Task: estimate the WC result for PtCo3 in Pm-3m.
Answer: single-crystal elastic constant C12 205.2 GPa, single-crystal elastic constant C44 173.6 GPa, maximum local spin moment 1.720 μ_B, Poisson's ratio νH in the Hill approximation 0.296, aggregate compressional wave velocity VP 5.559 km/s and S-wave velocity of the polycrystalline material 2.993 km/s

Q: What does DFT (PBEsol) give for MnFePtAl in F-43m, cubic?
A: The single-crystal elastic constant C12 is 183.2 GPa, the single-crystal elastic constant C44 is 132.3 GPa, the maximum local spin moment is 2.961 μ_B, the Poisson's ratio νH in the Hill approximation is 0.323, the aggregate compressional wave velocity VP is 5.476 km/s and the S-wave velocity of the polycrystalline material is 2.800 km/s.

Q: What does DFT (LDA) give for Ru3Ga in Fm-3m, cubic?
A: The single-crystal elastic constant C12 is 277.8 GPa, the single-crystal elastic constant C44 is 116.2 GPa, the maximum local spin moment is 0.695 μ_B and the Poisson's ratio νH in the Hill approximation is 0.432.

Q: What does DFT (PBEsol) give for CoNiCu in P3m1, trigonal?
A: The single-crystal elastic constant C12 is 148.9 GPa, the single-crystal elastic constant C13 is 114.7 GPa, the single-crystal elastic constant C33 is 378.1 GPa, the single-crystal elastic constant C44 is 78.19 GPa, the maximum local spin moment is 1.631 μ_B and the Poisson's ratio νH in the Hill approximation is 0.306.

Q: What does DFT (PBEsol) give for FeIrNi in I4mm, tetragonal?
A: The single-crystal elastic constant C12 is 124.2 GPa, the single-crystal elastic constant C13 is 194.4 GPa, the single-crystal elastic constant C33 is 312.5 GPa, the single-crystal elastic constant C44 is 170.0 GPa, the maximum local spin moment is 2.280 μ_B and the Poisson's ratio νH in the Hill approximation is 0.280.

Task: estimate the DFT (PBEsol) result for L10 NiPd.
Answer: single-crystal elastic constant C12 127.7 GPa, single-crystal elastic constant C13 182.3 GPa, single-crystal elastic constant C33 260.4 GPa, single-crystal elastic constant C44 122.0 GPa, maximum local spin moment 0.741 μ_B and Poisson's ratio νH in the Hill approximation 0.328

Task: estimate the DFT (PBEsol) result for Cd2Y in Fd-3m, cubic.
Answer: single-crystal elastic constant C12 51.32 GPa, single-crystal elastic constant C44 44.59 GPa, Poisson's ratio νH in the Hill approximation 0.271, aggregate compressional wave velocity VP 4.112 km/s, S-wave velocity of the polycrystalline material 2.305 km/s and Debye temperature derived from elastic moduli 268.2 K

Task: estimate the DFT (PBEsol) result for NbMnGa in I4mm, tetragonal.
Answer: single-crystal elastic constant C12 122.4 GPa, single-crystal elastic constant C13 158.7 GPa, single-crystal elastic constant C33 231.0 GPa, single-crystal elastic constant C44 41.04 GPa, maximum local spin moment 0.189 μ_B and Poisson's ratio νH in the Hill approximation 0.369

Q: What does DFT (PBEsol) give for TaVMoCu in F-43m, cubic?
A: The single-crystal elastic constant C12 is 197.5 GPa, the single-crystal elastic constant C44 is 64.00 GPa, the maximum local spin moment is 0.195 μ_B, the direction-averaged Drude plasma frequency is 4.200 eV, the direction-averaged ρλ is 8.256 10⁻¹⁶ Ω m² and the Poisson's ratio νH in the Hill approximation is 0.412.

Task: estimate the DFT (PBEsol) result for VFePt2 in P4/mmm, tetragonal (remark: doubtful).
Answer: single-crystal elastic constant C12 185.0 GPa, single-crystal elastic constant C13 160.0 GPa, single-crystal elastic constant C33 395.1 GPa, single-crystal elastic constant C44 168.4 GPa, maximum local spin moment 2.402 μ_B and Poisson's ratio νH in the Hill approximation 0.248

Q: What does DFT (PBEsol) give for Co2FePb in Fm-3m, cubic?
A: The single-crystal elastic constant C12 is 149.6 GPa, the single-crystal elastic constant C44 is 53.93 GPa, the maximum local spin moment is 2.965 μ_B, the Poisson's ratio νH in the Hill approximation is 0.401, the aggregate compressional wave velocity VP is 4.212 km/s and the S-wave velocity of the polycrystalline material is 1.711 km/s.

Task: estimate the DFT (PBEsol) result for LaCo2Ga in R-3m, rhombohedral.
Answer: single-crystal elastic constant C12 76.55 GPa, single-crystal elastic constant C13 48.41 GPa, single-crystal elastic constant C33 130.8 GPa, single-crystal elastic constant C44 25.04 GPa, maximum local spin moment 0.449 μ_B and Poisson's ratio νH in the Hill approximation 0.307

Task: estimate the DFT (PBEsol) result for ReFeCo in P3m1, trigonal.
Answer: single-crystal elastic constant C12 216.5 GPa, single-crystal elastic constant C13 125.2 GPa, single-crystal elastic constant C33 443.0 GPa, single-crystal elastic constant C44 99.01 GPa, maximum local spin moment 1.956 μ_B and Poisson's ratio νH in the Hill approximation 0.305

Task: estimate the DFT (PBEsol) result for Sm2ZnGa in P4/mmm.
Answer: single-crystal elastic constant C12 35.52 GPa, single-crystal elastic constant C13 37.83 GPa, single-crystal elastic constant C33 63.05 GPa, single-crystal elastic constant C44 43.41 GPa, maximum local spin moment 5.647 μ_B and Poisson's ratio νH in the Hill approximation 0.253

Q: What does DFT (PBEsol) give for MgMnCo2 in P4/mmm, tetragonal?
A: The single-crystal elastic constant C12 is 116.2 GPa, the single-crystal elastic constant C13 is 113.2 GPa, the single-crystal elastic constant C33 is 188.2 GPa, the single-crystal elastic constant C44 is 113.5 GPa, the maximum local spin moment is 1.957 μ_B and the Poisson's ratio νH in the Hill approximation is 0.266.

Q: What does DFT (PBEsol) give for Mn2FeSn in P4/mmm?
A: The single-crystal elastic constant C12 is 115.9 GPa, the single-crystal elastic constant C13 is 145.6 GPa, the single-crystal elastic constant C33 is 239.3 GPa, the single-crystal elastic constant C44 is 139.7 GPa, the maximum local spin moment is 2.198 μ_B and the Poisson's ratio νH in the Hill approximation is 0.276.

Task: estimate the DFT (PBEsol) result for FeInAl2 in I4/mmm, tetragonal.
Answer: single-crystal elastic constant C12 127.5 GPa, single-crystal elastic constant C13 76.58 GPa, single-crystal elastic constant C33 194.6 GPa, single-crystal elastic constant C44 39.23 GPa, maximum local spin moment 0.467 μ_B and Poisson's ratio νH in the Hill approximation 0.351

Task: estimate the DFT (PBEsol) result for MnCoNiZn in F-43m, cubic.
Answer: single-crystal elastic constant C12 173.7 GPa, single-crystal elastic constant C44 149.5 GPa, maximum local spin moment 2.817 μ_B, Poisson's ratio νH in the Hill approximation 0.314, aggregate compressional wave velocity VP 5.914 km/s and S-wave velocity of the polycrystalline material 3.078 km/s

Task: estimate the DFT (PBEsol) result for CrFeCoPb in F-43m, cubic.
Answer: single-crystal elastic constant C12 169.9 GPa, single-crystal elastic constant C44 80.24 GPa, maximum local spin moment 2.122 μ_B and Poisson's ratio νH in the Hill approximation 0.395

Task: estimate the DFT (PBEsol) result for TaFeIrAl in F-43m, cubic.
Answer: single-crystal elastic constant C12 218.4 GPa, single-crystal elastic constant C44 118.5 GPa, maximum local spin moment 1.077 μ_B, Poisson's ratio νH in the Hill approximation 0.359, aggregate compressional wave velocity VP 5.041 km/s and S-wave velocity of the polycrystalline material 2.361 km/s

Task: estimate the DFT (PBEsol) result for TaMnIr2 in I-4m2, tetragonal (remark: not the ground state).
Answer: single-crystal elastic constant C12 257.1 GPa, single-crystal elastic constant C13 179.5 GPa, single-crystal elastic constant C33 378.3 GPa, single-crystal elastic constant C44 148.0 GPa, maximum local spin moment 2.265 μ_B and Poisson's ratio νH in the Hill approximation 0.291

Q: What does DFT (PBEsol) give for Cr2GaC in C2/m, monoclinic (remark: doubtful: it relaxed to a cell whose proportions differ from the given one's by over 8%)?
A: The single-crystal elastic constant C12 is 93.06 GPa, the single-crystal elastic constant C13 is 129.2 GPa, the single-crystal elastic constant C33 is 351.8 GPa, the single-crystal elastic constant C44 is 46.17 GPa, the maximum local spin moment is 0.651 μ_B and the Poisson's ratio νH in the Hill approximation is 0.321.

Q: What does DFT (PBEsol) give for TiAg2Au in I4/mmm, tetragonal?
A: The single-crystal elastic constant C12 is 125.5 GPa, the single-crystal elastic constant C13 is 129.4 GPa, the single-crystal elastic constant C33 is 169.5 GPa, the single-crystal elastic constant C44 is 79.93 GPa, the maximum local spin moment is 0.309 μ_B and the Poisson's ratio νH in the Hill approximation is 0.353.

Q: What does DFT (PBEsol) give for Fe3Zn in Pm-3m, cubic?
A: The single-crystal elastic constant C12 is 132.1 GPa, the single-crystal elastic constant C44 is 131.8 GPa, the maximum local spin moment is 2.282 μ_B and the Poisson's ratio νH in the Hill approximation is 0.321.

Task: estimate the DFT (r2SCAN) result for PtCo2Pd in P4mm, tetragonal (remark: doubtful: it relaxed to a cell whose proportions differ from the given one's by over 8%).
Answer: single-crystal elastic constant C12 109.1 GPa, single-crystal elastic constant C13 186.2 GPa, single-crystal elastic constant C33 269.4 GPa, single-crystal elastic constant C44 108.2 GPa, maximum local spin moment 2.163 μ_B and Poisson's ratio νH in the Hill approximation 0.327

Q: What does DFT (PBEsol) give for FePdNi in I4mm, tetragonal?
A: The single-crystal elastic constant C12 is 101.1 GPa, the single-crystal elastic constant C13 is 171.0 GPa, the single-crystal elastic constant C33 is 275.3 GPa, the single-crystal elastic constant C44 is 119.7 GPa, the maximum local spin moment is 2.825 μ_B and the Poisson's ratio νH in the Hill approximation is 0.316.

Task: estimate the DFT (r2SCAN) result for CrTiCoSi in F-43m, cubic (remark: doubtful: the run may have ended in a false, metastable or unconverged electronic or spin state).
Answer: single-crystal elastic constant C12 150.1 GPa, single-crystal elastic constant C44 98.00 GPa and maximum local spin moment 3.260 μ_B